| Formula | Theory | Remark | Result |
|---|---|---|---|
| gas-phase reaction SnCl2 + PH3 → Sn(PH2)Cl + HCl | ωB97M-V//ωB97X-D3(BJ) | - | enthalpy of reaction at 298 K 93.4 kJ mol⁻¹; Gibbs free energy of reaction at 100 °C and 1 bar 91.0 kJ mol⁻¹; Gibbs free energy of reaction at 200 °C and 1 bar 90.1 kJ mol⁻¹; Gibbs free energy of reaction at 300 °C and 1 bar 89.0 kJ mol⁻¹; Gibbs free energy of reaction at 400 °C and 1 bar 87.8 kJ mol⁻¹ |
| metathesis reaction Rh(C2H5)Cl2 + Zn(C2H5)2 → Rh(C2H5)2Cl + Zn(C2H5)Cl in the gas phase | PW6B95-D3(BJ)//ωB97X-D3(BJ) | not checked against measurements; a ground state's spin is unsure | enthalpy of reaction at 298 K -138.6 kJ mol⁻¹ |
| the gas-phase insertion Ru(CH3)Cp(CO)2 + SiCl2 → Ru(SiCl2CH3)Cp(CO)2 | PBE0-D3(BJ)//ωB97X-D3(BJ) | the same calculation in ωB97M-V missed its lab check on transition metals' reaction enthalpies | enthalpy of reaction at 298 K -320.3 kJ mol⁻¹ |
| the gas-phase insertion TaBr5 + SiHCl → Ta(SiHBrCl)Br4 | r2SCAN-D4//ωB97X-D3(BJ) | the same calculation in ωB97M-V missed its lab check on transition metals' reaction enthalpies; the bond is only partly broken in the product | enthalpy of reaction at 298 K -183.7 kJ mol⁻¹ |